YRh4Sn in F-43m, no. 216
functional: r²SCAN
average Bader charge of Y: 1.70 e
average Bader charge of Rh: -0.53 e
average Bader charge of Sn: 0.40 e

K2NaGaSb2 in Ibam, no. 72
functional: r2SCAN+rVV10
average Bader charge of K: 0.76 e
average Bader charge of Na: 0.78 e
average Bader charge of Ga: 0.29 e
average Bader charge of Sb: -1.29 e